Q: What does r2SCAN give for Fe13Zn3 [Amm2, orthorhombic]?
A: The V/N is 12.1 Å³ per atom.

Q: What does r2SCAN give for Hf2Zr3In3 [Immm, orthorhombic]?
A: The formation energy is -0.33 eV/atom.